Simulation summary

We ran HSE06 (partly with r²SCAN force constants) + T-matrix and Boltzmann transport on an As substitutional on Si (As_Si) in beta-silicon carbide (net charge +1 per defect, number density 1 x 10^20/cm^3, scattering by free charge carriers excluded) (remark: the same calculation in r2SCAN missed its lab check on dopants that give free carriers; may not be converged in the phonon mesh) and found that its lattice thermal conductivity at room temperature with defect scattering from the mass difference only is 272 W m-1 K-1. We ran HSE06 (partly with r²SCAN force constants) + T-matrix and Boltzmann transport on a P substitutional on Al (P_Al) in aluminum nitride (AlN) (+2 charge state, 1 × 10²⁰ defects per cm³, excluding scattering by free carriers, isotropic average) (remark: the same calculation in r2SCAN missed its lab check on dopants that give free carriers) and found that its lattice thermal conductivity at room temperature with defect scattering from the mass difference only is 334 W m-1 K-1. We ran r²SCAN + T-matrix and Boltzmann transport on Fe at an interstitial site (Feᵢ) in diamond (carbon) (charge-neutral, N↑ − N↓ = 2) (remark: this method missed its lab check; leaves out scattering by the defect's spin or reorientation) and found that its lattice thermal conductivity at room temperature for a defect concentration of 1 × 10¹⁷ cm⁻³ is 2310 W m-1 K-1, its κL at room temperature with 1 × 10¹⁸ defects/cm³ is 2080 W m-1 K-1, its kL (300 K, defect conc. 1e19 cm⁻³) is 1230 W m-1 K-1 and its lattice thermal conductivity at room temperature for a defect concentration of 1 × 10²⁰ cm⁻³ is 406 W m-1 K-1. We ran r²SCAN + T-matrix and Boltzmann transport on B on Zn's site in ZnInGaO4 [R3m] (ordered model, charge +1, no free-carrier scattering, 1e20 defects/cm³, averaged over directions) (remark: this method missed its lab check on dopants that give free carriers; the defect's scattering is probably a little low; the real, disordered material conducts heat much less well) and found that its kL (T = 300 K, boundary scattering length 20 nm) is 4.70 W m-1 K-1, its kL (T = 300 K, boundary scattering length 100 nm) is 7.84 W m-1 K-1 and its kL (T = 300 K, boundary scattering length 1000 nm) is 13.4 W m-1 K-1.